Simulation summary

Crystal; Space group; System; Method; Result
Ta9W; No. 123; spin-orbit: if heavy; Eliashberg theory (on r²SCAN's linear response, with PBEsol's spin-orbit correction); "ξ_clean (r²SCAN, incl. spin-orbit coupling correction, if any) 59 nm; relative spread of the superconducting gap over the Fermi surface (r2SCAN, with any SOC correction) 32 %; electron–phonon coupling constant times mean square phonon energy (r2SCAN, including any spin–orbit correction) 178 meV²"
W2MoTc; No. 225; spin-orbit: if heavy; Eliashberg theory (on r²SCAN's linear response, with PBEsol's spin-orbit correction); "ξ_clean (r²SCAN, incl. spin-orbit coupling correction, if any) 48 nm; relative spread of the superconducting gap over the Fermi surface (r2SCAN, with any SOC correction) 45 %; electron–phonon coupling constant times mean square phonon energy (r2SCAN, including any spin–orbit correction) 322 meV²"
Lu4Mo5Re3; No. 166; spin-orbit: if heavy; Eliashberg theory (on r²SCAN's linear response, with PBEsol's spin-orbit correction); "ξ_clean (r²SCAN, incl. spin-orbit coupling correction, if any) 1550 nm; electron–phonon coupling constant times mean square phonon energy 126 meV²"
CoTe5; No. 164; spin-orbit: if heavy; Eliashberg theory (on r²SCAN's linear response, with PBEsol's spin-orbit correction); "ξ_clean (r²SCAN, incl. spin-orbit coupling correction, if any) 138 nm; electron–phonon coupling constant times mean square phonon energy (r2SCAN, including any spin–orbit correction) 107 meV²"
1T-silicon ditelluride; No. 164; -; Eliashberg theory (on r²SCAN's linear response, with PBEsol's spin-orbit correction); "ξ_clean (r²SCAN, incl. spin-orbit coupling correction, if any) 91 nm; electron–phonon coupling constant times mean square phonon energy (r2SCAN, including any spin–orbit correction) 220 meV²; logarithmic moment ω_log of the Eliashberg spectral function at the r2SCAN level, after any spin-orbit correction 10.3 meV"
HfTe; P4/nmm; spin-orbit: if heavy; Eliashberg theory (on r²SCAN's linear response, with PBEsol's spin-orbit correction); "ξ_clean (r²SCAN, incl. spin-orbit coupling correction, if any) 580 nm; electron–phonon coupling constant times mean square phonon energy (r2SCAN, including any spin–orbit correction) 70 meV²"
Nb5TlPb2Te2; No. 123; spin-orbit: if heavy; Eliashberg theory (on r²SCAN's linear response, with PBEsol's spin-orbit correction); "ξ_clean (r²SCAN, incl. spin-orbit coupling correction, if any) 17 nm; relative spread of the superconducting gap over the Fermi surface (r2SCAN, with any SOC correction) 78 %; electron–phonon coupling constant times mean square phonon energy (r2SCAN, including any spin–orbit correction) 232 meV²; B_c(0 K) 153 mT"
Sr2GaIrAsO3; No. 129; spin-orbit: if heavy; Eliashberg theory (on r²SCAN's linear response, with PBEsol's spin-orbit correction); "ξ_clean (r²SCAN, incl. spin-orbit coupling correction, if any) 77 nm; relative spread of the superconducting gap over the Fermi surface (r2SCAN, with any SOC correction) 28 %; electron–phonon coupling constant times mean square phonon energy (r2SCAN, including any spin–orbit correction) 210 meV²"
Ta (tantalum); No. 229; -; Eliashberg theory (on r²SCAN's linear response, with PBEsol's spin-orbit correction); "ξ_clean (r²SCAN, incl. spin-orbit coupling correction, if any) 46 nm; electron–phonon coupling constant times mean square phonon energy (r2SCAN, including any spin–orbit correction) 187 meV²; logarithmic average phonon frequency ω_log 12.1 meV"
TaGe2P4; No. 160; spin-orbit: if heavy; Eliashberg theory (on r²SCAN's linear response, with PBEsol's spin-orbit correction); "ξ_clean (r²SCAN, incl. spin-orbit coupling correction, if any) 31 nm; relative spread of the superconducting gap over the Fermi surface (r2SCAN, with any SOC correction) 92 %; electron–phonon coupling constant times mean square phonon energy (r2SCAN, including any spin–orbit correction) 288 meV²"
Nb7Bi; Im-3m; spin-orbit: if heavy; Eliashberg theory (on r²SCAN's linear response, with PBEsol's spin-orbit correction); "ξ_clean (r²SCAN, incl. spin-orbit coupling correction, if any) 358 nm; electron–phonon coupling constant times mean square phonon energy (r2SCAN, including any spin–orbit correction) 179 meV²"
V6IrSi; Pm-3; spin-orbit: if heavy; Eliashberg theory (on r²SCAN's linear response, with PBEsol's spin-orbit correction); "ξ_clean (r²SCAN, incl. spin-orbit coupling correction, if any) 11 nm; relative spread of the superconducting gap over the Fermi surface (r2SCAN, with any SOC correction) 39 %; electron–phonon coupling constant times mean square phonon energy (r2SCAN, including any spin–orbit correction) 630 meV²"
Hf3Nb3Sb2; R32; spin-orbit: if heavy; Eliashberg theory (on r²SCAN's linear response, with PBEsol's spin-orbit correction); "ξ_clean (r²SCAN, incl. spin-orbit coupling correction, if any) 23 nm; relative spread of the superconducting gap over the Fermi surface (r2SCAN, with any SOC correction) 28 %; electron–phonon coupling constant times mean square phonon energy (r2SCAN, including any spin–orbit correction) 202 meV²; B_c(0 K) 134 mT"
Li4C4Bi; No. 166; spin-orbit: if heavy; Eliashberg theory (on r²SCAN's linear response, with PBEsol's spin-orbit correction); "ξ_clean (r²SCAN, incl. spin-orbit coupling correction, if any) 762 nm; electron–phonon coupling constant times mean square phonon energy (r2SCAN, including any spin–orbit correction) 5246 meV²"
In3Te4; R-3m; spin-orbit: if heavy; Eliashberg theory (on r²SCAN's linear response, with PBEsol's spin-orbit correction); "ξ_clean (r²SCAN, incl. spin-orbit coupling correction, if any) 781 nm; electron–phonon coupling constant times mean square phonon energy (r2SCAN, including any spin–orbit correction) 36 meV²"
Ra3Bi4O12; P4/mmm; spin-orbit: if heavy; Eliashberg theory (on r²SCAN's linear response, with PBEsol's spin-orbit correction); "ξ_clean (r²SCAN, incl. spin-orbit coupling correction, if any) 150 nm; relative spread of the superconducting gap over the Fermi surface (r2SCAN, with any SOC correction) 17 %; electron–phonon coupling constant times mean square phonon energy (r2SCAN, including any spin–orbit correction) 1008 meV²"
CoMoTe4; No. 160; spin-orbit: if heavy; Eliashberg theory (on r²SCAN's linear response, with PBEsol's spin-orbit correction); "ξ_clean (r²SCAN, incl. spin-orbit coupling correction, if any) 82 nm; electron–phonon coupling constant times mean square phonon energy (r2SCAN, including any spin–orbit correction) 140 meV²"
Zn3SnSb4; No. 121; spin-orbit: if heavy; Eliashberg theory (on r²SCAN's linear response, with PBEsol's spin-orbit correction); "ξ_clean (r²SCAN, incl. spin-orbit coupling correction, if any) 1941 nm; electron–phonon coupling constant times mean square phonon energy (r2SCAN, including any spin–orbit correction) 79 meV²"
TiTa4B10; No. 191; spin-orbit: if heavy; Eliashberg theory (on r²SCAN's linear response, with PBEsol's spin-orbit correction); "ξ_clean (r²SCAN, incl. spin-orbit coupling correction, if any) 114 nm; relative spread of the superconducting gap over the Fermi surface (r2SCAN, with any SOC correction) 53 %; electron–phonon coupling constant times mean square phonon energy (r2SCAN, including any spin–orbit correction) 1387 meV²"
Mg2Ir3Si; No. 194; spin-orbit: if heavy; Eliashberg theory (on r²SCAN's linear response, with PBEsol's spin-orbit correction); "ξ_clean (r²SCAN, incl. spin-orbit coupling correction, if any) 10 nm; relative spread of the superconducting gap over the Fermi surface (r2SCAN, with any SOC correction) 44 %; electron–phonon coupling constant times mean square phonon energy (r2SCAN, including any spin–orbit correction) 228 meV²"
eta-AuSn4; No. 68; -; Eliashberg theory (on r²SCAN's linear response, with PBEsol's spin-orbit correction); "ξ_clean (r²SCAN, incl. spin-orbit coupling correction, if any) 194 nm; electron–phonon coupling constant times mean square phonon energy 66 meV²; logarithmic moment ω_log of the Eliashberg spectral function at the r2SCAN level, after any spin-orbit correction 7.1 meV"
La3ThSi8; No. 191; -; Eliashberg theory (on r²SCAN's linear response, with PBEsol's spin-orbit correction); "ξ_clean (r²SCAN, incl. spin-orbit coupling correction, if any) 27 nm; electron–phonon coupling constant times mean square phonon energy (r2SCAN, including any spin–orbit correction) 655 meV²; logarithmic moment ω_log of the Eliashberg spectral function at the r2SCAN level, after any spin-orbit correction 17.0 meV"
Ta3Nb3Sn2; No. 38; -; Eliashberg theory (on r²SCAN's linear response, with PBEsol's spin-orbit correction); "ξ_clean (r²SCAN, incl. spin-orbit coupling correction, if any) 96 nm; electron–phonon coupling constant times mean square phonon energy (r2SCAN, including any spin–orbit correction) 146 meV²; logarithmic average phonon frequency ω_log 12.3 meV"
HfTi4N5; No. 139; spin-orbit: if heavy; Eliashberg theory (on r²SCAN's linear response, with PBEsol's spin-orbit correction); "ξ_clean (r²SCAN, incl. spin-orbit coupling correction, if any) 33 nm; relative spread of the superconducting gap over the Fermi surface (r2SCAN, with any SOC correction) 40 %; electron–phonon coupling constant times mean square phonon energy (r2SCAN, including any spin–orbit correction) 1223 meV²"